First-principles data

According to ωB97M-V//ωB97X-D3(BJ), gaseous Ca(O2CH)2 (name: bis(formato)calcium) has a Ca 4s share of the extra electron's orbital in the relaxed anion of 52 %, a share of the extra electron's orbital in the relaxed anion that lies outside the free atoms' occupied shells of 43 % and a root-mean-square radius of the extra electron's orbital in the relaxed anion of 3.2 Å.

At the ωB97M-V//ωB97X-D3(BJ) level, gaseous CaH (name: calcium monohydride) shows a Ca 4s share of the extra electron's orbital in the relaxed anion of 67 %, a H 1s share of the extra electron's orbital in the relaxed anion of 14 %, a share of the extra electron's orbital in the relaxed anion that lies outside the free atoms' occupied shells of 19 % and a root-mean-square radius of the extra electron's orbital in the relaxed anion of 2.9 Å.

At the ωB97M-V//ωB97X-D3(BJ) level, gaseous CaF (name: calcium monofluoride) shows a Ca 4s share of the extra electron's orbital in the relaxed anion of 85 %, a share of the extra electron's orbital in the relaxed anion that lies outside the free atoms' occupied shells of 14 % and a root-mean-square radius of the extra electron's orbital in the relaxed anion of 2.9 Å.

At the ωB97M-V//ωB97X-D3(BJ) level, gaseous CaMe (name: methylcalcium) shows a Ca 4s share of the extra electron's orbital in the relaxed anion of 77 %, a C 2p share of the extra electron's orbital in the relaxed anion of 6 %, a share of the extra electron's orbital in the relaxed anion that lies outside the free atoms' occupied shells of 14 % and a root-mean-square radius of the extra electron's orbital in the relaxed anion of 3.0 Å.